Calculated properties

Calculations on HgIn (space group R-3m) with r²SCAN yield a formation energy of 0.0 eV/atom. With r²SCAN, we obtain for IrBC4N4 (space group C2/m) (no spin) a density of 3.64 g/cm³ and a cohesive energy of 6.24 eV/atom. Calculations on Ti3Fe2H2 (space group I4/mmm) with r²SCAN yield a volume of 10 Å³/atom. With r²SCAN, we obtain for Ba3Al4O9 (space group C2) a formation energy of -3.2 eV/atom. With r²SCAN, we obtain for nickel hydroxide (space group Pmn2_1) a largest altermagnetic splitting of 0.39 eV, a mean altermagnetic splitting of 0.060 eV and a lead of the best altermagnetic order over the best other of 7.3 meV per magnetic atom. Calculations on CsTl2SbTe4 (space group I-42m) with r2SCAN+rVV10 yield a shear modulus of 4.6 GPa and a Young's modulus of 12.5 GPa. With r²SCAN, we obtain for FeCo3PtAl3 (space group R-3m) a net magnetic moment of 0.8 μB/atom. With r2SCAN+U ΔSCF, scaled to measurement, we obtain for double perovskite barium indium tantalate an estimated energy of Eu²⁺'s lowest 4f-5d absorption of 3.32 eV.